DFT results

Crystal	System	Theory	Remark	Total energy with respect to the Fdd2 structure [meV atom⁻¹]
anti-PbCl2-type dicesium selenide	started as Pnma	GGA-PBE	doubtful: it includes the strain energy of another functional's geometry	-62.72